Simulation summary

[EAM (force field)] Co5PtAl6 (space group Cmmm): lowest optical phonon frequency at Γ (imaginary shown as negative) = -48.47 cm⁻¹